Formula	Symmetry	System	expt.	Functional	Remark	Result
Cr3C2 (chrome carbide)	Pnma	-	formation enthalpy -87.8 kJ/mol, or -0.182 eV/atom (orthorhombic, 298 K)	MACE-MPA-0 (machine-learned potential)	-	formation energy -0.2 eV per atom
GeO4Sn3	-	two-dimensional (2D) nanosheet	-	HSE06@PBE	-	ionization potential 6.1 eV
PbSnTe2	R-3m	-	-	PBEsol0	-	calculated smallest direct gap 1.235 eV
Cd2O4SnZn	Pmm2	-1.5% axial strain in the [001] direction	-	PBE+D3(BJ)	-	longest distance from Cd to its first shell of neighbours 2.234 Å
AsGa4InSb4	R3m	ε_biax = +1% in the (11-20) plane, all other strains zero	-	PBE	-	calculated band gap 0.0 eV
GeIn2O7Si	Cm	+1% axial strain in the [010] direction	-	LDA	-	calculated band gap 2.3 eV
Mg3Se2SnTe2	Pmmm	+1.5% axial strain in the [001] direction	-	r2SCAN	-	longest distance from Mg to its first shell of neighbours 2.989 Å; mean transverse strain -0.367 %
Ge2SeTe	-	two-dimensional (2D) nanosheet	-	PBE0@PBE	-	calculated smallest direct gap 1.507 eV
Co4Al3Fe	P4/mmm	+2% biaxial strain in the (100) plane	-	MACE-MPA-0 (machine-learned potential)	-	volume 12 Å³ per atom
Rh3Si2	P-3m1	under biaxial strain of -3% in the (10-10) plane	-	PBE	-	density of states within about 0.2 eV of the Fermi level 0.226 states/eV per atom
Ca3I8Sn	P3m1	under biaxial strain of -0.5% in the (0001) plane	-	rev-vdW-DF2	-	energy relative to the unstrained cell 0.222 meV/atom; mean in-plane stress, positive in tension -0.168 GPa
CdI2-type tin diselenide	-	-2.25% axial strain in the [0001] direction	SnSe2 (P-3m1): band gap 1.0 eV (n-type)	LDA (VWN)	doubtful: the gap is so narrow that the bands may be crossed or inverted	calculated band gap 0.1 eV